Within r2SCAN ΔSCF on r2SCAN+rVV10 geometries, a C atom (in C9H24HfN3; bonded to 3 H and N; one of 3 alike) of the adsorbed product of the step Hf(NEtMe)4 → Hf(NEtMe)3* + NEtMe* on bare TiN(100) surface (θ = 0.86 nm⁻²) (remark: not checked against measurements; the product may have lower forms; the hole is probably overscreened in this small cell) is found to have a core-level C 1s binding-energy shift (relative to C bonded to 3 H and N in gaseous Hf(NEtMe)4, after adding the adsorbate-free surface's work function) of -1.31 eV and a final-state (screening) part of the C 1s shift (relative to C bonded to 3 H and N in gaseous Hf(NEtMe)4, after adding the adsorbate-free surface's work function) of -1.94 eV.

A C atom (in C2H6Al; bonded to 3 H and Al, and to Zn of the surface) of reacted AlMe3 (split into C2H6Al (on O and Zn) and CH3 (on In)) on pristine am-InGaZnO4 surface (θ = 0.86 nm⁻²) was studied in PBEsol ΔSCF on r2SCAN+rVV10 geometries (remark: not checked against measurements; one small patch, and a learned potential made the glass; other products may be lower), where its C 1s core-level shift (CLS) referenced to C coordinated by 3 H and Al in the free AlMe3 molecule equals 0.50 eV.

Within PBEsol ΔSCF on r2SCAN+rVV10 geometries, a C atom (in C6H18HfN3; bonded to 3 H and N; one of 6 alike) of the adsorbed product of the step N-H* + Hf(NMe2)4 → N-Hf(NMe2)3* + HNMe2 on (10-10)-oriented AlN whose outermost Al atoms each carry one NH2 and whose outermost N atoms each carry one H (θ = 1.08 nm⁻²) (remark: not checked against measurements; the product may have lower forms) is found to have a C 1s ΔBE (ref.: C bound to 3 H and 1 N in gaseous Hf[N(CH3)2]4) of -1.58 eV.

A C atom (bonded to O and 2 C) of intact adsorbed acetone on clean (111) surface of copper (θ = 1.14 nm⁻²) was studied in RPBE ΔSCF on r2SCAN+rVV10 geometries (remark: not checked against measurements), where its core-level C 1s binding-energy shift (relative to C bonded to O and 2 C in gaseous acetone, after adding the adsorbate-free surface's work function) equals -3.01 eV.

A C atom (in C2H6N; bonded to 3 H and N; C-N 1.47 Å) of the adsorbed product of the step Hf(NMe2)4 → Hf(NMe2)3* + NMe2* on Ru(0001) surface with a 1/4 ML p(2×2) oxygen adlayer in hcp hollow sites (θ = 0.99 nm⁻²) was studied in PBEsol ΔSCF on r2SCAN+rVV10 geometries (remark: not checked against measurements; the product may have lower forms), where its work-function-corrected C 1s BE shift (adsorbate-free surface Φ added) relative to C bonded to 3 H and N in gas-phase TDMAHf equals -0.45 eV.

A C atom (in C3H9O3Si; bonded to 3 H and O; one of 3 alike) of the adsorbed product of the step O-H* + SiPh(OMe)3 → O-Si(OMe)3* + C6H6 on α-cristobalite SiO2(101) with 4.9 Q³ silanols/nm² (θ = 0.61 nm⁻²) was studied in HSE06 ΔSCF on r2SCAN+rVV10 geometries (remark: not checked against measurements; the product may have lower forms), where its core-level C 1s binding-energy shift (relative to C bonded to 3 H and O in gaseous SiPh(OMe)3) equals 0.25 eV.

Within PBEsol ΔSCF on r2SCAN+rVV10 geometries, a C atom (in C14H17Ru; bonded to 3 H and C) of the adsorbed product of the step Ru(EtCp)2 → C14H17Ru* + H* (Ru(EtCp)2 dissociates at a C-H bond of an ethyl's CH3) on Ir(111)-(2×2) with 0.25 ML of O in fcc sites (θ = 0.98 nm⁻²) (remark: not checked against measurements; the product may have lower forms) is found to have a core-level C 1s binding-energy shift (relative to C bonded to 3 H and C in gaseous Ru(EtCp)2, after adding the adsorbate-free surface's work function) of -0.32 eV.

Within PBEsol ΔSCF on r2SCAN+rVV10 geometries, a C atom (bonded to 3 H and C) of intact adsorbed EtCOOH on bare Mo(110) (coverage 0.89 per nm²) (remark: not checked against measurements) is found to have a binding-energy shift of the C 1s photoelectron peak, vacuum-referenced by adding the adsorbate-free surface's work function, relative to C attached to 3 H and one C in gas-phase propanoic acid of -1.54 eV.